compound  case  theory  remark  vacuum level shift on adsorption [eV]
Sc(MeCp)3 adsorbed on α-cristobalite SiO2(101) with 4.9 single silanols per nm²  molecularly adsorbed at 0.61 per nm²  r2SCAN+rVV10  partly dissociated, with a bond stretched by over 18%  -0.10
Si$_2$H$_6$ on unpassivated GaAs(110)  molecularly adsorbed at 0.74 per nm²  r2SCAN+rVV10  -  -0.34